{"formula": "MgCdZn4O6", "sg": "Cm", "case": "+1.8% shear strain between [001] and [010]", "xc": "MACE-MPA-0 (machine-learned potential)", "energy relative to the unstrained cell [meV/atom]": 0.414, "shear stress [GPa]": 0.565}
{"formula": "MgN2Si", "sg": "R3m, rhombohedral", "case": "+1.5% biaxial strain parallel to (0001)", "xc": "SCAN", "energy relative to the unstrained cell [meV/atom]": 6.088, "mean in-plane stress, positive in tension [GPa]": 5.925}
{"formula": "sodium palladium carbide Na2PdC2", "sg": "P-3m1, trigonal", "case": "+2.4% biaxial strain parallel to (0001)", "xc": "PBEsol", "energy relative to the unstrained cell [meV/atom]": 3.837, "mean in-plane stress, positive in tension [GPa]": 1.418}
{"formula": "ordered W0.75Mo0.25Si2", "sg": "C2/m, monoclinic", "case": "+1.5% uniaxial strain parallel to [010]", "xc": "MACE-MPA-0 (machine-learned potential)", "energy relative to the unstrained cell [meV/atom]": 4.237, "uniaxial stress, positive in tension [GPa]": 6.676}
{"formula": "BGaP2", "sg": "R3m, rhombohedral", "case": "-0.8% biaxial strain parallel to (0001)", "xc": "PET-OMat-S (machine-learned potential)", "energy relative to the unstrained cell [meV/atom]": 1.428, "mean in-plane stress, positive in tension [GPa]": -1.778}
{"formula": "SiGe", "sg": "P21/m", "case": "+1% biaxial strain in the (001) plane", "xc": "MACE-MPA-0 (machine-learned potential)", "energy relative to the unstrained cell [meV/atom]": 2.189, "mean in-plane stress, positive in tension [GPa]": 1.592}
{"formula": "SSe5Ti3", "case": "two-dimensional structure, +1% in-plane biaxial strain", "xc": "GFN1-xTB (tight binding)", "energy relative to the unstrained cell [meV/atom]": 0.898, "mean in-plane stress, positive in tension [N/m]": 0.417}
{"formula": "potassium zinc hydride K3ZnH5", "sg": "I4/mcm, tetragonal", "case": "+1.5% biaxial strain parallel to (001)", "xc": "PET-MAD-S 1.6 (machine-learned potential)", "energy relative to the unstrained cell [meV/atom]": 0.800, "mean in-plane stress, positive in tension [GPa]": 0.486}
{"formula": "Zn2SSe", "sg": "P3m1", "case": "+4.5% uniaxial strain along [11-20], other dimensions held", "xc": "Stillinger-Weber (force field)", "energy relative to the unstrained cell [meV/atom]": 15.76, "uniaxial stress, positive in tension [GPa]": 5.265}
{"formula": "MoS2Te2W", "sg": "P3m1, trigonal", "case": "strained +6.75% in shear between [1-100] and [11-20]", "xc": "optB88-vdW", "energy relative to the unstrained cell [meV/atom]": 19.94, "shear stress [GPa]": 4.169}
{"formula": "barium lead titanium oxide Ba4PbTi5O15", "sg": "P4/mmm, tetragonal", "case": "(001) biaxial strain, ε∥ = +2.25%, ε⊥ = 0", "xc": "PET-MAD-S 1.6 (machine-learned potential)", "energy relative to the unstrained cell [meV/atom]": 15.12, "mean in-plane stress, positive in tension [GPa]": 8.061}
{"formula": "TaGe2", "sg": "P6222", "case": "+1.5% uniaxial strain along [0001]", "xc": "PBEsol", "remark": "doubtful", "energy relative to the unstrained cell [meV/atom]": 4.308}
{"formula": "Ti2Co2NiSi4", "sg": "P3m1", "case": "-0.75% biaxial strain in the (11-20) plane", "xc": "MACE-MPA-0 (machine-learned potential)", "energy relative to the unstrained cell [meV/atom]": 1.114, "mean in-plane stress, positive in tension [GPa]": -1.753}
{"formula": "sodium manganese oxide NaMnO2", "sg": "P-1, triclinic", "case": "uniaxial ε_[001] = +1%, ε⊥ = 0", "xc": "HSE03", "remark": "doubtful: it includes the strain energy of another functional's geometry", "energy relative to the unstrained cell [meV/atom]": 2.298}
{"formula": "strontium gallium aluminum silicide SrGaAl2Si", "sg": "P-3m1, trigonal", "case": "+2% uniaxial strain parallel to [1-100]", "xc": "PET-MAD-S 1.6 (machine-learned potential)", "energy relative to the unstrained cell [meV/atom]": 1.356, "uniaxial stress, positive in tension [GPa]": 1.017}
{"formula": "Pb2TiSnO6", "sg": "I4mm", "case": "+1.5% biaxial strain in the (001) plane", "xc": "MACE-MPA-0 (machine-learned potential)", "energy relative to the unstrained cell [meV/atom]": 3.883, "mean in-plane stress, positive in tension [GPa]": 2.719}
{"formula": "CdZn2S3", "sg": "P3m1", "case": "+2.4% biaxial strain in the (0001) plane, other dimensions held", "xc": "PET-MAD-S 1.6 (machine-learned potential)", "energy relative to the unstrained cell [meV/atom]": 11.05, "mean in-plane stress, positive in tension [GPa]": 3.307}
{"formula": "cobalt nickel silicide Co3Ni2Si10", "sg": "Immm, orthorhombic", "case": "(001) biaxial strain, ε∥ = +3%, ε⊥ = 0", "xc": "PBEsol", "remark": "doubtful", "energy relative to the unstrained cell [meV/atom]": 28.26}
{"formula": "rubidium iron fluoride RbFeF4", "sg": "P4/mmm, tetragonal", "case": "(001) biaxial strain, ε∥ = +3%, ε⊥ = 0", "xc": "PET-OMat-S (machine-learned potential)", "energy relative to the unstrained cell [meV/atom]": 12.64, "mean in-plane stress, positive in tension [GPa]": 3.654}
{"formula": "C3GeSi3Sn", "sg": "Cm, monoclinic", "case": "+0.75% biaxial strain parallel to (001)", "xc": "PET-OMAD-S (machine-learned potential)", "energy relative to the unstrained cell [meV/atom]": 1.287, "mean in-plane stress, positive in tension [GPa]": 2.006}
{"formula": "tin silicide SnSi2", "sg": "P3m1, trigonal", "case": "-1.2% biaxial strain parallel to (0001)", "xc": "CHGNet 0.3.0 (machine-learned potential)", "remark": "doubtful: it relaxed to a cell whose proportions differ from the given one's by over 8%", "energy relative to the unstrained cell [meV/atom]": 1.722, "mean in-plane stress, positive in tension [GPa]": -0.835}
{"formula": "Mg5Zn3O8", "sg": "R3m", "case": "-2.25% biaxial strain in the (0001) plane", "xc": "PET-OMAD-S+D3(BJ) (machine-learned potential)", "energy relative to the unstrained cell [meV/atom]": 11.62, "mean in-plane stress, positive in tension [GPa]": -9.071}
{"formula": "nickel molybdenum silicide Ni6MoSi6", "sg": "P6/mmm, hexagonal", "case": "+2.4% biaxial strain parallel to (0001)", "xc": "PBE", "energy relative to the unstrained cell [meV/atom]": 14.60, "mean in-plane stress, positive in tension [GPa]": 7.872}
{"formula": "sodium lithium niobium oxide NaLiNb2O6", "sg": "R3, rhombohedral", "case": "-0.8% uniaxial strain parallel to [0001]", "xc": "MACE-MPA-0 (machine-learned potential)", "energy relative to the unstrained cell [meV/atom]": 0.352, "uniaxial stress, positive in tension [GPa]": -1.192}